Calculated properties

Formula & Space group & Theory & Remark & Energy of formation [eV per atom] \\
\hline
Ni$_5$Zn$_4$Si & P4/mmm & revTPSS & doubtful: it includes the strain energy of another functional's geometry & -0.35 \\
KScTi$_2$O$_6$ & Amm2 & r²SCAN & - & -3.20 \\
Cs$_6$OCl$_4$ & R$\bar{3}$c & LDA & doubtful: it includes the strain energy of another functional's geometry & -2.13 \\
MoSiC$_2$ & P3m1 & PBEsol & - & 0.22 \\